First-principles data

## Ga7P2N3Sb2 (R3m)
DFT (LDA) results
DOS within ~0.4 eV of EF: 0.194 states/eV per atom

## Co3Al (I4/mmm)
SOGGA results
cell volume per atom: 10.9 Å^3/atom